DFT-r2SCAN predicts that CaS7Y4 (space group Cm) has a theoretical nonpolar reference bandgap of 1.38 eV. DFT-r2SCAN gives MgO5Zn4 (space group P3m1) a theoretical nonpolar reference bandgap of 1.47 eV.